Calculated properties

Zr(AsO4)F [C2/m, monoclinic] was studied in r2SCAN, where its dimensionless Fröhlich hole–phonon coupling constant equals 8.91 and its ⟨ħω_LO⟩ equals 69 meV. Within r²SCAN+rVV10 and r²SCAN, C6H12MgO14P2 [P-1, triclinic] is found to have a dimensionless Fröhlich hole–phonon coupling constant of 6.87 and a ⟨ħω_LO⟩ of 82 meV. Within r2SCAN, LaSiO3F [P-62c, hexagonal] is found to have a dimensionless Fröhlich hole–phonon coupling constant of 6.60 and a ⟨ħω_LO⟩ of 56 meV. potassium copper zirconium selenide (KCuZrSe3) [Cmcm, orthorhombic] was studied in r2SCAN, where its dimensionless Fröhlich hole–phonon coupling constant equals 2.11, its polaron binding energy E_p (holes) equals 44 meV, its m_pol (holes) equals 0.74 mₑ and its ⟨ħω_LO⟩ equals 21 meV. Sc2Hf2O7 [C2/m] was studied in r2SCAN, where its dimensionless Fröhlich hole–phonon coupling constant equals 4.70, its polaron binding energy E_p (holes) equals 333 meV and its ⟨ħω_LO⟩ equals 66 meV. Within r2SCAN, magnesium indium fluoride (MgIn2F4) [C2/c, monoclinic] is found to have a dimensionless Fröhlich hole–phonon coupling constant of 3.38, a polaron binding energy E_p (holes) of 120 meV and a ⟨ħω_LO⟩ of 33 meV. Within r2SCAN, NZP-type SrTi4(PO4)6 is found to have a dimensionless Fröhlich hole–phonon coupling constant of 12.8 and a ⟨ħω_LO⟩ of 75 meV. K2Zr3OF12 [R-3m, rhombohedral] was studied in r2SCAN, where its dimensionless Fröhlich hole–phonon coupling constant equals 30.4 and its ⟨ħω_LO⟩ equals 51 meV.